At the LDA level, BaAu2InSn(100) surface in I-4m2, no. 119 (thickness t = 6.9 Å) shows a vacuum work function of 3.9 eV.

According to LDA, BaNi2Ge(10-10) surface in P63/mmc, no. 194 (thickness t = 10.7 Å) has a vacuum work function of 2.4 eV.

At the MS-PBEl level, the (110) surface of ScV2 in I4/mmm (11.2 Å film) shows a vacuum work function of 3.8 eV.

At the PBEsol level, CoGa3(100) surface in P42/mnm, no. 136 (thickness t = 15.5 Å) shows a vacuum work function of 4.5 eV.